First-principles data

Calculations on Ge substituting for Ti (Ge(Ti)) in anatase TiO2 (in the growth that favours it most, with chemical potentials relative to the elements of -3.25 eV for Ge and -7.8 eV for Ti) with r²SCAN with HSE06 band edges (remark: not checked against measurements) yield a defect formation energy at the valence band maximum (q = +2) of -0.70 eV, a defect formation energy at the valence band maximum (q = 0) of 0.33 eV and a formation energy with the Fermi level at midgap of 0.33 eV.

With HSE06 hybrid DFT, we obtain for Zn substituting for Ta (Zn(Ta)) in B-Ta2O5 [No. 15] (with the pure elements as reservoirs) (remark: not converged with the cell's size; a hybrid suits this metal reservoir poorly; not checked against measurements) a defect formation energy at the valence band maximum (q = +3) of 6.31 eV.

Calculations on La substituting for Cd (La(Cd)) in cubic CdS [No. 216] (in the growth that favours it most, with chemical potentials relative to the elements of -3.84 eV for La and 0 eV for Cd) with r²SCAN with HSE06 band edges (remark: not checked against measurements) yield a defect formation energy at the valence band maximum (q = +1) of -0.58 eV and a formation energy with the Fermi level at midgap of 0.47 eV.

Calculations on a Ta interstitial defect (Ta(i)) in Si-I (in the growth that favours it most, with chemical potentials relative to the elements of -1.38 eV for Ta) with r²SCAN with HSE06 band edges (remark: a lower state may be missing; the defect may not keep this charge in a larger cell; an unsure finite-size correction; not checked against measurements) yield a defect formation energy at the valence band maximum (q = +3) of 3.91 eV.

With r²SCAN with HSE06 band edges, we obtain for Sb substituting for Mg (Sb(Mg)) in MgO [No. 225] (in the growth that favours it most, with chemical potentials relative to the elements of 0 eV for Sb and -3.47 eV for Mg) (remark: not checked against measurements) a defect formation energy at the valence band maximum (q = +1) of 0.29 eV, a defect formation energy at the valence band maximum (q = 0) of 6.28 eV, a defect formation energy at the valence band maximum (q = -1) of 12.44 eV and a formation energy with the Fermi level at midgap of 3.56 eV.

Calculations on In substituting for Mo (In(Mo)) in 2H-MoTe2 (in the growth that favours it most, with chemical potentials relative to the elements of -1.02 eV for In and -0.88 eV for Mo) with r²SCAN+rVV10 with HSE06 band edges (remark: not converged with the cell's size; not checked against measurements) yield a defect formation energy at the valence band maximum (q = +1) of 2.81 eV.

Calculations on La substituting for Ti (La(Ti)) in rhombohedral TiBaO3 [No. 160] (in the growth that favours it most, with chemical potentials relative to the elements of -7.53 eV for La and -8.9 eV for Ti) with r²SCAN with HSE06 band edges + a polaron self-interaction correction (remark: not checked against measurements) yield a defect formation energy at the valence band maximum (q = 0) of 2.71 eV.

With r²SCAN with HSE06 band edges + a polaron self-interaction correction, we obtain for Gd substituting for Hf (Gd(Hf)) in ferroelectric orthorhombic HfO2 (in the growth that favours it most, with chemical potentials relative to the elements of -7.98 eV for Gd and -9.15 eV for Hf) (remark: the guest's 4f shell is frozen; not checked against measurements) a defect formation energy at the valence band maximum (q = 0) of 2.01 eV.

With r²SCAN+rVV10 with HSE06 band edges, we obtain for Ga substituting for In (Ga(In)) in ordered In0.75Al0.25As [No. 215] (an ordered alloy, in the growth that favours it most, with chemical potentials relative to the elements of -0.16 eV for Ga and 0 eV for In) (remark: not checked against measurements) a defect formation energy at the valence band maximum (q = 0) of 0.10 eV and a formation energy with the Fermi level at midgap of 0.10 eV.

Calculations on Cl substituting for F (Cl(F)) in alpha-CaF2 (in the growth that favours it most, with chemical potentials relative to the elements of -4.18 eV for Cl and -6.36 eV for F) with r²SCAN with HSE06 band edges (remark: not checked against measurements) yield a defect formation energy at the valence band maximum (q = +2) of -1.75 eV, a defect formation energy at the valence band maximum (q = +1) of -0.22 eV, a defect formation energy at the valence band maximum (q = 0) of 1.45 eV and a formation energy with the Fermi level at midgap of 1.45 eV.

Calculations on Bi substituting for C (Bi(C)) in 3C-SiC (in the growth that favours it most, with chemical potentials relative to the elements of 0 eV for Bi and -0.59 eV for C) with r²SCAN with HSE06 band edges (remark: not converged with the cell's size; the defect may not keep this charge in a larger cell; an unsure finite-size correction; not checked against measurements) yield a defect formation energy at the valence band maximum (q = +4) of 6.96 eV and a defect formation energy at the valence band maximum (q = +3) of 6.44 eV.

With r²SCAN with HSE06 band edges, we obtain for a Zn interstitial defect (Zn(i)) in α-Si3N4 (in the growth that favours it most, with chemical potentials relative to the elements of 0 eV for Zn) (remark: a lower state may be missing; the guest may have taken a host atom's site; an unsure finite-size correction; not checked against measurements) a defect formation energy at the valence band maximum (q = -3) of 20.39 eV and a defect formation energy at the valence band maximum (q = -4) of 26.20 eV.

With r²SCAN with HSE06 band edges, we obtain for As substituting for Hf (As(Hf)) in ordered Hf0.5Zr0.5O2 [No. 2] (an ordered alloy, in the growth that favours it most, with chemical potentials relative to the elements of -0.76 eV for As and -8.21 eV for Hf) (remark: not checked against measurements) a defect formation energy at the valence band maximum (q = +1) of -0.89 eV, a defect formation energy at the valence band maximum (q = 0) of 1.76 eV, a defect formation energy at the valence band maximum (q = -1) of 3.66 eV and a formation energy with the Fermi level at midgap of 0.97 eV.

With HSE06 hybrid DFT, we obtain for Se on O's site in hexagonal La2O3 [P-3m1] (on the 1a site with 6 La + 6 O neighbours at a mean 2.94 Å, with the pure elements as reservoirs) (remark: not converged with the cell's size; not checked against measurements) a defect formation energy at the valence band maximum (q = -1) of 7.85 eV.

Calculations on O substituting for Se (O(Se)) in As2Se3 [No. 12] (on the 4i site with 3 As neighbours at a mean 2.64 Å, in the growth that favours it most, with chemical potentials relative to the elements of -2.17 eV for O and -0.2 eV for Se) with r²SCAN+rVV10 with HSE06 band edges (remark: a lower state may be missing; not checked against measurements) yield a defect formation energy at the valence band maximum (q = 0) of 0.88 eV, a defect formation energy at the valence band maximum (q = -2) of 2.21 eV and a formation energy with the Fermi level at midgap of 0.88 eV.

With r²SCAN with HSE06 band edges, we obtain for Er substituting for Zn (Er(Zn)) in inverse spinel SnZn2O4 [No. 91] (on the 4c site with 4 O neighbours at a mean 1.99 Å, in the growth that favours it most, with chemical potentials relative to the elements of -5.7 eV for Er and -0.48 eV for Zn) (remark: the guest's 4f shell is frozen; not checked against measurements) a defect formation energy at the valence band maximum (q = +1) of -1.86 eV and a formation energy with the Fermi level at midgap of -0.22 eV.

With r²SCAN with HSE06 band edges, we obtain for B substituting for O (B(O)) in ferroelectric NbLiO3 [No. 161] (in the growth that favours it most, with chemical potentials relative to the elements of -1.21 eV for B and -3.56 eV for O) (remark: not checked against measurements) a defect formation energy at the valence band maximum (q = +4) of -11.12 eV, a defect formation energy at the valence band maximum (q = +3) of -7.91 eV, a defect formation energy at the valence band maximum (q = -1) of 9.10 eV, a defect formation energy at the valence band maximum (q = -2) of 13.82 eV and a defect formation energy at the valence band maximum (q = -3) of 18.10 eV.

With HSE06 hybrid DFT, we obtain for a Ni interstitial defect (Ni(i)) in LiNbO3-type TaLiO3 (with the pure elements as reservoirs) (remark: a lower state may be missing; a hybrid suits this metal reservoir poorly; not checked against measurements) a defect formation energy at the valence band maximum (q = 0) of 3.17 eV.

Calculations on a Cl interstitial defect (Cl(i)) in cubic Y2O3 [No. 206] (in the growth that favours it most, with chemical potentials relative to the elements of -1.2 eV for Cl) with r²SCAN with HSE06 band edges + a polaron self-interaction correction (remark: a lower state may be missing; not checked against measurements) yield a defect formation energy at the valence band maximum (q = 0) of 3.05 eV.

With r²SCAN with HSE06 band edges + a polaron self-interaction correction, we obtain for Zn substituting for Hf (Zn(Hf)) in zircon-type HfSiO4 (in the growth that favours it most, with chemical potentials relative to the elements of -2.3 eV for Zn and -9.45 eV for Hf) (remark: not checked against measurements) a defect formation energy at the valence band maximum (q = -1) of 6.06 eV.

With r²SCAN with HSE06 band edges, we obtain for a W interstitial defect (W(i)) in alpha-GaN (in the growth that favours it most, with chemical potentials relative to the elements of 0 eV for W) (remark: a lower state may be missing; an unsure finite-size correction; not checked against measurements) a defect formation energy at the valence band maximum (q = +6) of 2.95 eV, a defect formation energy at the valence band maximum (q = +5) of 2.22 eV, a defect formation energy at the valence band maximum (q = +4) of 2.52 eV and a defect formation energy at the valence band maximum (q = +3) of 3.74 eV.

Calculations on Ir substituting for Zr (Ir(Zr)) in ZrSiO4 [No. 141] (in the growth that favours it most, with chemical potentials relative to the elements of -0.66 eV for Ir and -9.29 eV for Zr) with r²SCAN with HSE06 band edges (remark: not checked against measurements) yield a defect formation energy at the valence band maximum (q = +2) of 1.19 eV, a defect formation energy at the valence band maximum (q = +1) of 2.01 eV, a defect formation energy at the valence band maximum (q = 0) of 3.94 eV, a defect formation energy at the valence band maximum (q = -1) of 6.64 eV, a defect formation energy at the valence band maximum (q = -2) of 11.67 eV and a defect formation energy at the valence band maximum (q = -3) of 16.61 eV.

Calculations on Y substituting for In (Y(In)) in wurtzite InN [No. 186] (with chemical potentials relative to the elements of -3.72 eV for Y and 0 eV for In) with r²SCAN with HSE06 band edges (remark: an unsure finite-size correction; not checked against measurements) yield a defect formation energy at the valence band maximum (q = 0) of 0.62 eV and a formation energy with the Fermi level at midgap of 0.62 eV.

Calculations on As substituting for Se (As(Se)) in 2H-WSe2 (in the growth that favours it most, with chemical potentials relative to the elements of 0 eV for As and -0.78 eV for Se) with r²SCAN+rVV10 with HSE06 band edges + a hydrogenic model with r²SCAN's band mass (remark: not checked against measurements) yield a defect formation energy at the valence band maximum (q = 0) of 0.96 eV.

With r²SCAN with HSE06 band edges, we obtain for P substituting for Ge (P(Ge)) in ordered Ge0.25Si0.75 [No. 115] (an ordered alloy, in the growth that favours it most, with chemical potentials relative to the elements of -0.36 eV for P and 0 eV for Ge) (remark: not checked against measurements) a defect formation energy at the valence band maximum (q = +1) of -0.19 eV and a formation energy with the Fermi level at midgap of 0.27 eV.

Calculations on substitutional Cl (Cl(Ge)) in alpha-Ge (in the growth that favours it most, with chemical potentials relative to the elements of -1.37 eV for Cl and 0 eV for Ge) with r²SCAN with HSE06 band edges (remark: an unsure finite-size correction; not checked against measurements) yield a defect formation energy at the valence band maximum (q = +1) of 3.32 eV, a defect formation energy at the valence band maximum (q = 0) of 3.57 eV and a formation energy with the Fermi level at midgap of 3.57 eV.

With r²SCAN+rVV10 with HSE06 band edges, we obtain for B substituting for Ga (B(Ga)) in zinc-blende GaSb [No. 216] (in the growth that favours it most, with chemical potentials relative to the elements of 0 eV for B and -0.42 eV for Ga) (remark: an unsure finite-size correction; not checked against measurements) a defect formation energy at the valence band maximum (q = 0) of 1.40 eV and a formation energy with the Fermi level at midgap of 1.40 eV.

Calculations on Y substituting for Ge (Y(Ge)) in zinc-blende Ge0.5Si0.5 (with the pure elements as reservoirs) with HSE06 hybrid DFT (remark: not converged with the cell's size; a hybrid suits this metal reservoir poorly; not checked against measurements) yield a defect formation energy at the valence band maximum (q = +1) of 2.27 eV and a defect formation energy at the valence band maximum (q = 0) of 2.44 eV.

With r²SCAN with HSE06 band edges, we obtain for Gd on Al's site in CuAu-ordered GaAlAs2 [P-4m2] (an ordered alloy, in the growth that favours it most, with chemical potentials relative to the elements of -2.7 eV for Gd and -0.34 eV for Al) (remark: the guest's 4f shell is frozen; not checked against measurements) a defect formation energy at the valence band maximum (q = +2) of 3.06 eV, a defect formation energy at the valence band maximum (q = 0) of 2.35 eV, a defect formation energy at the valence band maximum (q = -2) of 6.98 eV and a formation energy with the Fermi level at midgap of 2.35 eV.

Calculations on B substituting for O (B(O)) in t-ZrO2 (in the growth that favours it most, with chemical potentials relative to the elements of -1.35 eV for B and -5.34 eV for O) with r²SCAN with HSE06 band edges (remark: an unsure finite-size correction; not checked against measurements) yield a defect formation energy at the valence band maximum (q = +5) of -17.77 eV and a formation energy with the Fermi level at midgap of -3.50 eV.

With r²SCAN with HSE06 band edges, we obtain for As substituting for B (As(B)) in Al7BN8 [No. 8] (an ordered alloy, in the growth that favours it most, with chemical potentials relative to the elements of 0 eV for As and -1.72 eV for B) (remark: the host itself is unstable; the chemical potentials are unsure; not checked against measurements) a defect formation energy at the valence band maximum (q = +2) of -3.87 eV, a defect formation energy at the valence band maximum (q = +1) of -0.97 eV, a defect formation energy at the valence band maximum (q = 0) of 1.46 eV, a defect formation energy at the valence band maximum (q = -1) of 5.53 eV, a defect formation energy at the valence band maximum (q = -2) of 9.40 eV and a formation energy with the Fermi level at midgap of 1.21 eV.

Calculations on S substituting for As (S(As)) in zinc-blende AlAs (in the growth that favours it most, with chemical potentials relative to the elements of -2.07 eV for S and -1.25 eV for As) with r²SCAN with HSE06 band edges (remark: not checked against measurements) yield a defect formation energy at the valence band maximum (q = +1) of -0.79 eV, a defect formation energy at the valence band maximum (q = -1) of 3.71 eV and a formation energy with the Fermi level at midgap of 0.26 eV.